DFT results

Within r2SCAN, tin mercury zinc telluride (Sn₂HgZn₂Te₅) [R3m, #160] is found to have an energy of formation of -0.24 eV per atom.
Within HSE06, cesium tungsten fluoride (Cs₂WF₅) [P4/mmm, #123] (remark: doubtful: it includes the strain energy of another functional's geometry) is found to have an energy of formation of -2.32 eV per atom.
LuNiP2 [P4/nmm] was studied in r2SCAN, where its energy of formation equals -1.03 eV per atom.
Bi₂Ni₂Pd₂Sb₂Zr₃ [Pm, #6] was studied in r2SCAN, where its energy of formation equals -0.55 eV per atom.
Rh₃Co₄Ti intermetallic [Pmm2, #25] was studied in r2SCAN (remark: doubtful), where its energy of formation equals -0.10 eV per atom.
MoV2C [Cmcm] was studied in PET-OMat-S (machine-learned potential), where its energy of formation equals -0.30 eV per atom.
Within PBEsol, Cu2LaYS4 [I-4m2] is found to have an energy of formation of -1.22 eV per atom.
Within r2SCAN, Ni₂AuAl intermetallic [F-43m, #216] is found to have an energy of formation of -0.25 eV per atom.
Within r2SCAN, zirconium niobium boride (Zr₂NbB₆) [R-3m, #166] is found to have an energy of formation of -0.96 eV per atom.